Simulation summary

rev-vdW-DF2 run on reaction Mo(CH2CHCH2)Cp(CO)2* + O* → Mo(cyclo[CCHCHCHCH])(CH2CHCH2)(CO)2* + OH* on Mo(111) finished: modulus of the imaginary harmonic frequency of the transition structure on a rigid slab = 1302 1/cm, ZPE(TS) − ZPE(reactant state) = -0.16 eV
PBE0-D3(BJ) run on gas-phase reaction CF2C(OH)CHC(CF3)OH → CF2CCHC(CF3)O + H2O finished: ν‡ (magnitude of the imaginary frequency) = 416 1/cm, breaking O-H bond distance at the TS = 1.616 Å, breaking C-O bond distance at the TS = 1.871 Å, d_TS(O-H), forming bond = 1.012 Å